Calculated properties

interface between SiO₂ and Si(110), Si dangling bond (backed by three Si, a centre of the Pb family) with P in place of the Si near the interface, Si side of interface 2, d = 0.8 Å / r²SCAN (remark: one site in one model; not checked against measurements) / passivation reaction energy (negative if exothermic) exchanging atoms with black P and Si (Fermi level at mid-gap of Si): -1.42 eV